Calculated properties

lanthanum copper nitride (La2CuN2) in I4/mmm
functional: DFT (r2SCAN)
colour CIELAB (L*): 55
colour CIELAB (a*): 3
colour CIELAB (b*): 1
colour CIELAB (C*): 3